DFT results

When the neutral cobalt vacancy (V(Co)) (site 1 of 3) in Ti₆TaCo₅ in #71 (24-atom cell) is calculated with DFT (PBEsol), the density of states within about 0.4 eV of the Fermi level is 1.000 states/eV per atom, the net spin moment of the cell is 0.000 μB and the largest spin moment on one atom is 0.000 μB.
We ran HSE06 hybrid DFT on Ti₂AlC MAX phase and found that its density of states within about 0.4 eV of the Fermi level is 0.256 states/eV per atom.
We ran DFT (PBEsol) on a neutral La vacancy (next to 4 Al and 4 Mg) in MgLa3Al2 in P-3m1 (48-atom cell) and found that its density of states within about 0.4 eV of the Fermi level is 0.804 states/eV per atom.
When the neutral hydrogen interstitial (Hᵢ) in Hf₄NbC₂N₃ in #107 (50-atom cell) is calculated with r2SCAN+SOC, the density of states within about 0.4 eV of the Fermi level is 0.276 states/eV per atom.
We ran DFT (PBEsol) on the neutral boron interstitial (Bᵢ) in Ca₃AuIn₃Ge₂ in #157 (27-atom cell) and found that its density of states within about 0.4 eV of the Fermi level is 0.324 states/eV per atom.
When Mn substituting for Fe (site 2 of 3) in Fe7Ni in I4/mmm (1 in 28) is calculated with DFT (PBEsol), the density of states within about 0.4 eV of the Fermi level is 1.126 states/eV per atom, the spin polarisation near the Fermi level is -3.56 %, the net spin moment of the cell is 65.85 μB and the largest spin moment on one atom is 2.457 μB.
We ran DFT (PBEsol) on GdMnSi in #129 and found that its density of states within about 0.4 eV of the Fermi level is 0.844 states/eV per atom, its spin polarisation near the Fermi level is -19.97 % and its largest spin moment on one atom is 7.125 μB.
When Ag₄MnCoAl₂S₈ in #5 is calculated with DFT (PBEsol), the density of states within about 0.4 eV of the Fermi level is 0.464 states/eV per atom, the spin polarisation near the Fermi level is 31.95 %, the largest spin moment on one atom is 3.387 μB and the energy of mixing from Ag2MnAlS4 and Ag2CoAlS4 in the I-4 structure is 2.417 meV/atom.
When the neutral niobium vacancy (V(Nb)) in Sr₃Nb₄O₁₂ in #204 (38-atom cell) is calculated with r2SCAN+SOC, the density of states within about 0.4 eV of the Fermi level is 0.243 states/eV per atom.
When Ir substituting for Rh in BaRh2P2 in I4/mmm (1 in 10) is calculated with N12, the density of states within about 0.4 eV of the Fermi level is 0.663 states/eV per atom.
When a neutral Ge vacancy in HfFe4Ge2 in P42/mnm (28-atom cell) is calculated with DFT-LDA, the density of states within about 0.4 eV of the Fermi level is 0.978 states/eV per atom, the spin polarisation near the Fermi level is -16.78 %, the net spin moment of the cell is 30.51 μB and the largest spin moment on one atom is 2.264 μB.
We ran r2SCAN meta-GGA on the neutral selenium vacancy (V(Se)) (5-fold site) in MgY₃Sc₃Se₈ in #166 (30-atom cell) and found that its density of states within about 0.4 eV of the Fermi level is 0.320 states/eV per atom.